crystal; space group; case; theory; result
O₄₉Zr₂₇; P3m1; -0.8% biaxial strain in the (11-20) plane; DFT-r2SCAN; "a-axis length 3.564 angstrom; c lattice constant 78.95 angstrom; density 6.158 g cm⁻³; mean nearest-neighbour (NN) spacing 2.164 angstrom; shortest O–neighbor distance in the first coordination shell 2.074 angstrom; d_max from O to its first coordination shell 2.593 angstrom"
Nb₃Ru; Pm-3n; +1% uniaxial strain along [111]; DFT-HSE06; "DOS near EF (about ±0.2 eV) 0.555 states/eV per atom; E_strained − E_unstrained 0.721 meV/atom; uniaxial stress (tension positive) 1.413 GPa"